r²SCAN+U gives IrV2O5 (space group Cc) an E_f of -1.95 eV atom⁻¹.
r²SCAN+rVV10 gives FeIn2SiSe6 (space group P2_1) an E_f of -0.53 eV atom⁻¹.